Calculated properties

[PBEsol+DMFT at 600 K] FeThBr6 (space group P1), double counting: following, kelvin: 600: magnetic ions' share of the states at the poorer edge of the gap by DMFT, taken as 0 if there is no gap or a wide band sets it = 4 %
[PBEsol+DMFT at 600 K with a fixed double counting] La2Co5 (space group R-3m), double counting: fixed, kelvin: 600: magnetic ions' share of the states at the poorer edge of the gap by DMFT, taken as 0 if there is no gap or a wide band sets it = 0.0 %
[PBEsol+DMFT at 600 K with no U on the anions] CaFeO3 (space group P21/m), double counting: following, kelvin: 600: magnetic ions' share of the states at the poorer edge of the gap by DMFT, taken as 0 if there is no gap or a wide band sets it = 44 %
[PBEsol+DMFT at 600 K] MnPdF4 (space group Pmn21), double counting: following, kelvin: 600: magnetic ions' share of the states at the poorer edge of the gap by DMFT, taken as 0 if there is no gap or a wide band sets it = 78 %